DFT results

According to r2SCAN on HSE06 geometries, Hg_Ti in rutile titanium dioxide (P4_2/mnm, #136) (charge -1, spin 1/2, about Ci symmetry, nucleus: Hg with 6 O at 2.11 to 2.31 Å, part of the defect and with the most spin) (remark: this charge is never the stable one; the isotropic part lacks core polarization) has a ¹⁹⁹Hg isotropic hyperfine parameter a of -1023 MHz and an anisotropic ¹⁹⁹Hg hyperfine constant b (A∥ = a + 2b) of -117 MHz.